We ran optB88-vdW//rev-vdW-DF2 on atomic H adsorbed on Si-terminated NbSi2(10-12) precovered with 11.7 Si per nm² (1.53 nm² cell) (remark: the same calculation in rev-vdW-DF2 missed its lab check on clean surfaces; the layer has a lower arrangement that the search missed) and found that its E_form (ref. H₂(g)) is -0.54 eV and its weakening of adsorption relative to the clean surface (positive if weaker) is -0.11 eV.
When Hf (hafnium) in No. 194 (pure shear stress on the (101̄0) plane in the [1̄21̄0] direction) is calculated with r²SCAN, the stored elastic energy under 12.2% shear deformation is 54.6 meV atom⁻¹ and the stored elastic energy under 14% shear deformation is 65.9 meV atom⁻¹.
When the Sn–Li complex (Sn_Hf–Liᵢ) in monoclinic hafnium oxide (charge 0, spin 1/2, about C1 symmetry, nucleus: Li with 5 O at 1.84 to 2.22 Å, 1 Sn at 2.40 Å and 2 Hf at 2.66 to 2.82 Å, part of the defect, 2.4 Å from the atom with the most spin) is calculated with HSE (remark: this charge is never the stable one), the isotropic HFCC of ⁷Li is 6.99 MHz, the lithium-7 axial hyperfine parameter (A∥ − a_iso)/2 is 1.86 MHz, the ⁷Li quadrupolar coupling constant CQ is 0.18 MHz, the spin density integrated over the atom's Voronoi cell is 0.024 electrons, the s-orbital spin population in the atom's PAW sphere is 0.001 electrons and the atomic p spin population ρp (PAW sphere) is 0.002 electrons.
When the Hf–Li complex (Hf_Ga–Li_Ga) in beta-gallium oxide in No. 12 (charge +1, spin 1, on the Ga site with 4 O at a mean 1.84 Å and the Ga site with 6 O at a mean 2.00 Å, about C1 symmetry, nucleus: O with 2 Ga at 1.89 to 2.01 Å and 1 Li at 1.93 Å, 2.99 Å from the atom with the most spin) is calculated with r2SCAN on HSE06 geometries (remark: in a test radical the isotropic part was over 25% off the all-electron value), the isotropic ¹⁷O HFCC is -51.3 MHz and the A_dip(¹⁷O) (A∥ = A_iso + 2A_dip) is -58.5 MHz.